According to DFT (PBE), Zn6WTeN8 (Pm) (-2.4% uniaxial strain along [001]) has a total energy per atom referenced to zero strain of 4.036 meV/atom and an axial stress under uniaxial loading (tensile positive) of -4.126 GPa.

At the DFT (PBEsol) level, bcc Be shows a bulk modulus B0 of 126 GPa. In the lab, Be (hexagonal, P63/mmc) shows a bulk modulus of 115.7 GPa (single crystal, 200 K, Reuss value from single-crystal elastic constants).

At the PBE+U level, hexagonal In2Tl2Pt4Eu (P63/mmc) shows a formation enthalpy of -0.38 eV per atom.

According to GFN1-xTB (tight binding), cubic ordered Si0.5Sn0.5 (Fm-3m) has a V/N of 19.6 Å³/atom.

According to r2SCAN meta-GGA, monoclinic Sn2Pd3Ni3 (Pm) has a density of states N(E) averaged over approximately EF ± 0.2 eV of 0.494 states/eV per atom.

At the rev-vdW-DF2 level, SnGeO2 (Cmc21) shows a V/N of 16.5 Å³/atom.

At the RPBE level, Sc2Ag5Al (R-3m) (-3% uniaxial strain along [11-20], other dimensions held) shows a density of states N(E) averaged over approximately EF ± 0.2 eV of 0.593 states/eV per atom.

According to r2SCAN meta-GGA, hexagonal Sn2Cu3Au3 (P-6m2) (-1% isotropic strain within the (0001) plane) has an out-of-plane strain normal to (0001) of 1.199 %.

At the PET-OMat-S (machine-learned potential) level, rhombohedral Mn2Te3 (R-3) shows a V/N of 25.7 Å³/atom.

According to DFT (PBEsol), rhombohedral ordered Hg0.5Zn0.5Se (R-3m) (constrained to the PbZnSe2 lattice) (remark: without LO-TO splitting) has a highest optical phonon frequency at Γ of 118 1/cm.

According to vdW-DF-cx, a two-dimensional (2D) nanosheet of ordered PbS0.5Se0.5 (uniaxially strained by +4% along a shortest lattice vector, transverse dimensions unchanged) (remark: doubtful) has an ionization energy of 4.59 eV.

At the rev-vdW-DF2 level, NiBr2 (P-3m1) (started as octahedral (1T)) shows a net magnetization of 0.67 μB/atom.

At the EAM (force field) level, W6PtAl (Pm-3) (+1% biaxial strain in the (001) plane) shows a V/N of 16.9 Å³/atom.

At the DFT (PBEsol) level, rhombohedral ordered In0.4Ga0.6P0.2As0.8 (R3m) (pressure: 4 GPa) shows a lattice parameter a of 4.019 angstrom, a cell length c of 49.38 angstrom, a calculated density of 5.549 g/cm3, an average nearest-neighbor distance of 2.415 angstrom, a distance from gallium to the closest atom in its first coordination shell of 2.315 angstrom and a distance from gallium to the furthest atom in its first coordination sphere of 2.442 angstrom.

At the rev-vdW-DF2 level, PbZnO2 (P4mm) shows a calculated density of 7.724 g/cm3, an average nearest-neighbor distance of 2.118 angstrom, a lattice parameter a of 4.009 angstrom, a cell length c of 4.074 angstrom and a Pb-site bond length averaged over the 4 nearest neighbours of 2.374 angstrom.

According to r2SCAN meta-GGA, orthorhombic ordered Cd0.5Zn0.5S0.5Se0.5 (Pmm2) (uniaxially strained by +3.6% along [010], zero transverse strain) has an electron band mass of 0.14 mₑ.

At the DFT (PBEsol) level, tetragonal NiMoTi2 (P4/mmm) shows a V/N of 14.2 Å³/atom.

At the DFT (PBEsol) level, Cu2CdSnTe2S2 (Fmm2) shows a lattice parameter a of 8.269 angstrom, a cell length b of 8.278 angstrom, a cell length c of 11.59 angstrom, a calculated density of 5.673 g/cm3, an average nearest-neighbor distance of 2.422 angstrom and a distance from tin to the closest atom in its first coordination shell of 2.504 angstrom.

According to r2SCAN meta-GGA, trigonal GeSn2 (P-3m1) has a V/N of 31.0 Å³/atom.

According to DFT (PBEsol), orthorhombic LaCsSi4 (Pmmm) (constrained to the RbLaSi4 lattice) has a density of states N(E) averaged over approximately EF ± 0.2 eV of 0.329 states/eV per atom.

At the GFN1-xTB (tight binding) level, Ga5P4As (R3m) shows a bulk modulus B0 of 66 GPa.

According to SevenNet-0 (machine-learned potential), orthorhombic MoWO5 (Amm2) (+3.6% biaxial strain in (001), no Poisson relaxation) has a total energy per atom referenced to zero strain of 45.73 meV/atom and a half-trace of the in-plane stress tensor (compression negative) of 13.28 GPa.

At the AM05 level, orthorhombic Pd2CoMn (Pmmm) (+0.5% uniaxial deformation along [001]) shows a density of states N(E) averaged over approximately EF ± 0.2 eV of 0.871 states/eV per atom, a mean Fermi speed of 2.923 10⁵ m/s, a spin polarization near EF of -59.29 %, a maximum site-projected spin moment of 3.562 Bohr magnetons, a total energy per atom referenced to zero strain of 0.266 meV/atom and an axial stress under uniaxial loading (tensile positive) of 1.262 GPa.

At the r2SCAN meta-GGA level, HfZrTa2O8 (Pm) shows a V/N of 11.1 Å³/atom.